DFT results

Zn2P2S6 [C2/m]; DFT (r2SCAN); density ρ: 3.08 g/cm^3; signed distance to the hull of all other phases (positive above): 11 meV atom⁻¹; cohesive energy: 3.27 eV/atom; vs lab value: density 3.18 g/cm³ (monoclinic)
YB7O12 [P-3]; DFT (r2SCAN); static dielectric constant ε_0: 5.4